DFT results

Formula, Symmetry, Case, Functional, Result
YPt5Ga2, Fmmm, -, DFT-PBEsol, N(E) within ~0.4 eV of E_F 0.253 states/eV per atom
LiYMo3O8, "P3m1, No. 156", -, DFT-PBEsol, N(E) within ~0.4 eV of E_F 0.008 states/eV per atom
ordered Si0.5Ge0.5, "R3, No. 146", "Ge(Si) (q = 0) center (next to 2 Ge and 2 Si), Ge-rich case, periodic cell with 32 atoms", PET-MAD-S 1.6 (machine-learned potential), defect formation enthalpy ΔH_f 0.4 eV
ZrSSe, Pmn21, "neutral Se vacancy (site 2 of 2), 24-atom cell, from the pure elements", PET-OMat-S+D3(BJ) (machine-learned potential), defect formation enthalpy ΔH_f 3.3 eV